Calculated properties

formula, symmetry, case, functional, remark, result
tetragonal Cu₃Ru₂, "I4/mmm, #139", -, r2SCAN+D3(BJ), -, density of states within about 0.2 eV of the Fermi energy 0.937 states/eV per atom
rhombohedral SiSTe, "R-3m, #166", "ε_biax = +1.5% in the (0001) plane, all other strains zero", r2SCAN+D3(BJ), -, density of states within about 0.2 eV of the Fermi energy 0.324 states/eV per atom; E_strain 5.299 meV atom⁻¹; average in-plane stress (tensile positive) 2.457 GPa
cubic AgCuZrMg, "F-43m, #216", -, DFT (PBEsol), -, density of states within about 0.2 eV of the Fermi energy 0.480 states/eV per atom; average v_F 4.637 10⁵ m/s; Hill shear modulus 42.32 GPa; VRH Young's modulus 112.2 GPa; C11 140.0 GPa; C12 90.46 GPa
Heusler TiFe2Sn, Fm-3m, +3.6% shear strain between [001] and [110], WC, -, density of states within about 0.2 eV of the Fermi energy 0.258 states/eV per atom; average v_F 1.510 10⁵ m/s
cubic FeSc, "Pm-3m, #221", -, DFT (PBEsol), -, density of states within about 0.2 eV of the Fermi energy 1.549 states/eV per atom; average v_F 2.568 10⁵ m/s; spin polarisation in the vicinity of the Fermi level -75.88 %; largest on-site spin moment 1.033 μB
tetragonal GaPt₂Sr₂Ge, "P4mm, #99", -, optB88-vdW, -, density of states within about 0.2 eV of the Fermi energy 0.685 states/eV per atom
tetragonal MgSr₂Ba, "P4/mmm, #123", at the lattice parameters of BaSr₂Zn, r2SCAN meta-GGA, -, "density of states within about 0.2 eV of the Fermi energy 1.209 states/eV per atom; average v_F 2.799 10⁵ m/s; direction-averaged Drude plasma frequency 2.922 eV; ħω_p,ab 2.905 eV; intraband plasma energy for polarisation parallel to the c axis 2.956 eV; ρ × λ (directional average) 21.70 10⁻¹⁶ Ω m²"
trigonal Sn₅C, "P3m1, #156", -, r2SCAN meta-GGA, -, density of states within about 0.2 eV of the Fermi energy 0.238 states/eV per atom
tetragonal Fe₂MnTi₃, "P4/mmm, #123", under 2 GPa, DFT (PBEsol), -, density of states within about 0.2 eV of the Fermi energy 0.600 states/eV per atom; spin polarisation in the vicinity of the Fermi level -28.00 %; largest on-site spin moment 0.404 μB
cubic Pt₄LaBa, "F-43m, #216", at the lattice parameters of CaLaPt₄, DFT (PBEsol), -, density of states within about 0.2 eV of the Fermi energy 0.619 states/eV per atom; direction-averaged Drude plasma frequency 4.198 eV; ρ × λ (directional average) 11.91 10⁻¹⁶ Ω m²
orthorhombic Zr₄Sn₃HfN₂, "Fmmm, #69", -, DFT-LDA, -, density of states within about 0.2 eV of the Fermi energy 0.717 states/eV per atom
HgPb2Sn2Te5, Imm2, -, DFT-LDA, -, density of states within about 0.2 eV of the Fermi energy 0.275 states/eV per atom
cubic InCo, "Pm-3m, #221", at the lattice parameters of RhIn, WC, -, density of states within about 0.2 eV of the Fermi energy 0.913 states/eV per atom; average v_F 3.543 10⁵ m/s; spin polarisation in the vicinity of the Fermi level -17.03 %; largest on-site spin moment 0.667 μB
hexagonal AlZnTi, "P-6m2, #187", at the lattice parameters of TiZnGa, optPBE-vdW, -, "density of states within about 0.2 eV of the Fermi energy 0.487 states/eV per atom; average v_F 3.365 10⁵ m/s; direction-averaged Drude plasma frequency 3.189 eV; ħω_p,ab 2.044 eV; intraband plasma energy for polarisation parallel to the c axis 4.707 eV; ρ × λ (directional average) 18.33 10⁻¹⁶ Ω m²"
trigonal Ga₄NP₂Sb, "P3m1, #156", "ε_[1-100] = -2%, uniaxial", r2SCAN meta-GGA, -, density of states within about 0.2 eV of the Fermi energy 0.102 states/eV per atom; E_strain 2.505 meV atom⁻¹; uniaxial stress σ (positive in tension) -2.144 GPa
Mg6InSn, P-6m2, -, HSE12s, "doubtful: the k-mesh, or the interpolation on it, may be too coarse", density of states within about 0.2 eV of the Fermi energy 0.377 states/eV per atom